bare MgO (100) substrate, surface Mg atom (bonded to 5 O; 2.2 Å below the adsorbate-free surface's top heavy atom) beside the adsorbed product of the step SiMe3(NMe2) → SiMe3* + NMe2*, surface coverage 0.71 nm⁻² / HSE06 ΔSCF on r2SCAN+rVV10 geometries (remark: its lab check passed, but had no case like this; the product may have lower forms) / Mg 2p3/2 chemical shift referenced to the substrate's own Mg 2p3/2 line: 0.45 eV